* MgPt2Si in P63/mmc, (10-12) surface: r²SCAN work function φ 4.14 eV